Computed values

Ag₂Ba₂PSb (space group P-6m2) by SevenNet-0 (machine-learned potential) (remark: without LO-TO splitting) -> highest-frequency Γ mode without LO–TO splitting 149 cm⁻¹
Al₂NP (space group R3m), (0001) biaxial strain, ε = -2.4% by DFT-PBEsol (remark: without LO-TO splitting) -> highest-frequency Γ mode without LO–TO splitting 642 cm⁻¹